Crystal	Space group	Functional	Result
FrGdZnSe3	Cmcm	r2SCAN+rVV10	electrons per atom (filled shells, Gd 5d) 1.9; electrons per atom (filled shells, Gd 4f) 7.1; band centre from the valence band top (filled shells, Gd 4f) -4.32 eV; electrons per atom (filled shells, Zn 3d) 10; band centre from the valence band top (filled shells, Zn 3d) -6.33 eV; electrons per atom (filled shells, Se 4p) 4.9
cubic MgZn4In	F-43m, no. 216	r2SCAN meta-GGA	electrons per atom (filled shells, Zn 3d) 10; band centre from the Fermi level (filled shells, Zn 3d) -8.08 eV; electrons per atom (filled shells, In 5s) 1.7; band centre from the Fermi level (filled shells, In 5s) -5.86 eV; electrons per atom (filled shells, In 5p) 3.3; band centre from the Fermi level (filled shells, In 5p) -3.92 eV
orthorhombic Ag2AsO4	Fddd, no. 70	r2SCAN meta-GGA	electrons per atom (filled shells, Ag 4d) 9.6; band centre from the Fermi level (filled shells, Ag 4d) -2.47 eV; electrons per atom (filled shells, As 4s) 0.5; band centre from the Fermi level (filled shells, As 4s) -9.53 eV; electrons per atom (filled shells, As 4p) 1.2; band centre from the Fermi level (filled shells, As 4p) -5.81 eV
rhombohedral FrTl(SeO4)2	R-3, no. 148	r2SCAN meta-GGA	electrons per atom (filled shells, Tl 6s) 0.7; band centre from the valence band top (filled shells, Tl 6s) -5.54 eV; electrons per atom (filled shells, Tl 6p) 0.7; band centre from the valence band top (filled shells, Tl 6p) -4.03 eV; electrons per atom (filled shells, Se 4p) 1.4; band centre from the valence band top (filled shells, Se 4p) -4.92 eV
monoclinic Y6Bi2SbSe3	C2/m, no. 12	r2SCAN+rVV10	electrons per atom (filled shells, Y 4d) 2.1; electrons per atom (filled shells, Bi 6s) 1.6; band centre from the Fermi level (filled shells, Bi 6s) -11.44 eV; electrons per atom (filled shells, Bi 6p) 3.8; band centre from the Fermi level (filled shells, Bi 6p) -2.80 eV; electrons per atom (filled shells, Sb 5s) 1.5
monoclinic Sr4Mg3Ag2	C2/m, no. 12	r2SCAN meta-GGA	electrons per atom (filled shells, Ag 4d) 9.9; band centre from the Fermi level (filled shells, Ag 4d) -5.10 eV
tetragonal La2Pt4AuGa3	P-4m2, no. 115	r2SCAN meta-GGA	electrons per atom (filled shells, La 5d) 2.0; band centre from the Fermi level (filled shells, La 5d) -3.05 eV; electrons per atom (filled shells, La 4f) 0.2; band centre from the Fermi level (filled shells, La 4f) -2.26 eV; electrons per atom (filled shells, Pt 5d) 8.9; band centre from the Fermi level (filled shells, Pt 5d) -3.59 eV
orthorhombic Sc2RhPuO8	Cmmm, no. 65	r2SCAN+U	electrons per atom (filled shells, Pu 5f) 4.7; band centre from the valence band top (filled shells, Pu 5f) -2.57 eV; electrons per atom (filled shells, O 2p) 4.7; band centre from the valence band top (filled shells, O 2p) -3.36 eV
tetragonal V2WMo	P4/mmm, no. 123	r2SCAN meta-GGA	electrons per atom (filled shells, V 3d) 3.9; band centre from the Fermi level (filled shells, V 3d) -1.59 eV; electrons per atom (filled shells, W 5d) 5.0; band centre from the Fermi level (filled shells, W 5d) -2.20 eV; electrons per atom (filled shells, Mo 4d) 5.4; band centre from the Fermi level (filled shells, Mo 4d) -2.09 eV
monoclinic CoSbF5	C2/c, no. 15	r2SCAN+U	electrons per atom (filled shells, F 2p) 5.7; band centre from the valence band top (filled shells, F 2p) -4.12 eV
tetragonal VFe2Pt	P4/mmm, no. 123	r2SCAN meta-GGA	electrons per atom (filled shells, V 3d) 3.9; band centre from the Fermi level (filled shells, V 3d) -2.27 eV; electrons per atom (filled shells, Fe 3d) 6.7; band centre from the Fermi level (filled shells, Fe 3d) -2.83 eV; electrons per atom (filled shells, Pt 5d) 9.0; band centre from the Fermi level (filled shells, Pt 5d) -4.34 eV
Ba2PtSbN	P4/mmm	r2SCAN+rVV10	electrons per atom (filled shells, Ba 5p) 6.0; band centre from the Fermi level (filled shells, Ba 5p) -13.65 eV; electrons per atom (filled shells, Pt 5d) 8.5; band centre from the Fermi level (filled shells, Pt 5d) -3.74 eV; electrons per atom (filled shells, Sb 5s) 1.8; band centre from the Fermi level (filled shells, Sb 5s) -8.36 eV
cubic KEuFeH6	F-43m, no. 216	r2SCAN meta-GGA	electrons per atom (filled shells, Fe 3d) 6.8; band centre from the valence band top (filled shells, Fe 3d) -2.20 eV; electrons per atom (filled shells, H 1s) 1.2; band centre from the valence band top (filled shells, H 1s) -3.96 eV
triclinic C10H9I3N2	P-1, no. 2	r2SCAN+rVV10	electrons per atom (filled shells, C 2p) 2.6; band centre from the valence band top (filled shells, C 2p) -5.66 eV; electrons per atom (filled shells, H 1s) 0.6; band centre from the valence band top (filled shells, H 1s) -6.81 eV; electrons per atom (filled shells, N 2p) 3.3; band centre from the valence band top (filled shells, N 2p) -5.77 eV
orthorhombic CuSbTe	Pnma, no. 62	r2SCAN+rVV10	electrons per atom (filled shells, Te 5s) 1.8; band centre from the Fermi level (filled shells, Te 5s) -12.18 eV; electrons per atom (filled shells, Te 5p) 4.5; band centre from the Fermi level (filled shells, Te 5p) -3.75 eV
YPdSn	P-62m	r2SCAN meta-GGA	electrons per atom (filled shells, Sn 5p) 3.0; band centre from the Fermi level (filled shells, Sn 5p) -2.51 eV